Computed values

When Sb substituting for Cd in CdZnS2 (P3m1) (25% Sb) is calculated with DFT (PBE) (remark: doubtful), the net spin moment of the cell is 0.343 μB and the largest spin moment on one atom is 0.077 μB.
When a neutral Sn monovacancy (V(Sn)) (6-fold site) in spinel Sn3N4 (periodic cell with 28 atoms) is calculated with mBJ, the net spin moment of the cell is 4 μB and the largest spin moment on one atom is 0.604 μB.
We ran DFT (PBEsol) on a Ce atom occupying a La lattice site (Ce(La)) in pyrochlore-type La2Zr2O7 (1 of 8 replaced) and found that its net spin moment of the cell is 1 μB and its largest spin moment on one atom is 0.916 μB.
When Ga substituting for Cd in α-CdSO4 (Pmn21) (1 in 4) is calculated with DFT (LDA) (remark: doubtful), the net spin moment of the cell is 0.259 μB and the largest spin moment on one atom is 0.180 μB.
We ran DFT (PBE) on a S atom occupying a N lattice site (S(N)) (site 3 of 6) in ScAlN2 (P3m1, #156) (1 of 18 replaced) and found that its net spin moment of the cell is 1 μB and its largest spin moment on one atom is 0.174 μB.
We ran MS2 on a neutral Sb vacancy in SbSeBr (Pnma) (24-atom cell) (remark: doubtful) and found that its net spin moment of the cell is 0.333 μB and its largest spin moment on one atom is 0.105 μB.
We ran PBE+D3 on an O atom occupying a Cl lattice site (O(Cl)) (site 2 of 4) in SbI3Cl8 (P-1, #2) (1 of 24 replaced) and found that its net spin moment of the cell is 1.001 μB and its largest spin moment on one atom is 0.338 μB.
We ran DFT (PBEsol) on Bi substituting for S (site 1 of 2) in Hg2SSe (P3m1) (1 in 8) (remark: doubtful: the moment doesn't fit the electron count, so bands are partly filled on this k-mesh) and found that its net spin moment of the cell is 0.665 μB and its largest spin moment on one atom is 0.097 μB.